Simulation summary

At the PBEsol on HSE06 geometries level, Au on Si's site in 4H-SiC [P63mc] (4H polytype, charge 0, spin 3/2, on the hexagonal site of Si, about C3v symmetry, nucleus: Si with 4 C at 1.85 to 1.89 Å, 3.11 Å from the atom with the most spin, mean of 6 alike) shows a Voronoi spin population of the atom of 0.023 electrons.
At the r2SCAN ΔSCF on r2SCAN+rVV10 geometries level, a surface O atom (bonded to H and 3 La; 0.5 Å above the adsorbate-free surface's top heavy atom) beside reacted HF (split into F (on La) and H (on O)) on unfunctionalized (0001) face of hexagonal La2O3 (surface coverage 0.83 nm⁻²) (remark: its lab check passed, but had no case like this; other products may be lower; a little less sure, as it converged slowly) shows an O 1s core-level binding energy (CLBE, from the surface's pre-adsorption vacuum level, aligned to one measured peak) of 535.87 eV.
According to rev-vdW-DF2, the band of the rock of CH3 bonded to Ga (mixed with the bend of SiH bonded to three Si; the 3rd highest in wavenumber of 3 such; one mode per cell) at the reacting site after the step Ga(CH3)3(g) → Ga(CH3)2* + CH3* (at two bonded surface atoms (bare Si and bare Si)) on otherwise H-covered Si(110) (1.3 nm² cell) (remark: the product may have lower forms) has a harmonic wavenumber of 607 1/cm.
According to rev-vdW-DF2, H2 on Ru(10-15) precovered with 2.4 ethylbenzene molecules per nm² (1.69 nm² cell, PhEt: ethylbenzene) (remark: this method missed its lab check on clean surfaces; an adsorbed state may be short-lived; it may split as it lands) has a ΔE_ads (negative for stable adsorption) of -0.08 eV.
At the rev-vdW-DF2//r2SCAN+rVV10 level, the reaction GeH3* → GeH2* + H* (decomposition of an adsorbed fragment; the group's H moves to a surface Ge atom that is three or more bonds from its site) at the two atoms of one dimer (Ge-GeH3 and Ge-H) on otherwise clean Ge(001)-2×1, strained by −1.5% in its plane (2.48 nm² cell) (remark: r2SCAN+rVV10 missed its lab check on barriers; a lower path may exist) shows an E_a of 1.08 eV and an activation energy of the reverse reaction of 0.57 eV.
At the optB88-vdW//rev-vdW-DF2 level, the reaction Pt(Cp)* → Pt* + (Cp)* on Pt(111) (remark: this method puts whole depositions too far uphill) shows a ΔE_rxn (species adsorbed separately) of 0.13 eV.
According to ωB97M-V with measured sublimation enthalpies, the reaction 1/3 AlH3(N(CH3)3)(g) + 1/3 [CuI]3(g) → Cu(s) + 1/3 AlI3(g) + 1/3 N(CH3)3(g) + 1/2 H2(g) (remark: this method missed its lab check) has an enthalpy of reaction at 298 K of -0.58 eV.
According to r2SCAN on HSE06 geometries, the C–Zn complex (C_O–Zn_Al) in corundum (aluminum oxide) (charge -1, spin 1, about C1 symmetry, nucleus: Al with 5 O at 1.87 to 2.01 Å and 1 C at 1.91 Å, 1.91 Å from the atom with the most spin) has a ²⁷Al quadrupolar coupling constant of -13.5 MHz and a Voronoi spin population of the atom of 0.007 electrons.
At the HSE06 ΔSCF on r2SCAN+rVV10 geometries level, a Zr atom (bonded to 4 Cl, and to 2 N of the surface) of intact adsorbed ZrCl4 on bare GaN(10-10) (coverage 1.01 per nm²) (remark: its lab check passed, but had no case like this; its calibration, in a metal, may not carry over; less sure, as electrons probably drifted into a level that the hole pulls down; less sure for a transition metal in a compound) shows a Zr 3d5/2 core-level binding energy (CLBE, from the surface's pre-adsorption vacuum level, aligned to one measured peak) of 187.20 eV.
At the optB88-vdW//rev-vdW-DF2 level, an overlayer of F adatoms on the Al/Cu-terminated θ-phase CuAl2(101) surface (slab cell with a surface area of 1.41 nm²) (remark: not checked against measurements) shows an adlayer formation energy per adsorbate at 0.7/nm², with gas-phase F2 as the reference state of -4.34 eV.
According to HSE06 hybrid DFT, the C–Si complex (C_B–Si_B) in h-boron nitride [P63/mmc] (at the measured lattice, charge +1, spin 1/2, about C1 symmetry, nucleus: Si with 3 N at 1.68 to 1.74 Å, part of the defect and with the most spin) (remark: the isotropic part lacks core polarization) has a smallest-magnitude principal value of the ²⁹Si hyperfine tensor of -852 MHz, an intermediate-magnitude principal value of the ²⁹Si hyperfine tensor of -853 MHz and a largest-magnitude principal value of the ²⁹Si hyperfine tensor of -1038 MHz.
According to r2SCAN meta-GGA, an O atom (bonded to 3 Ga at 1.81 to 1.95 Å) in amorphous In-Ga oxide (In:Ga = 1:5) (defect-free, quenched sample 3) (remark: such values missed their lab check; a learned potential made the glass) has a ¹⁷O quadrupolar coupling constant C_Q of 5.76 MHz and a η (EFG) of 0.06.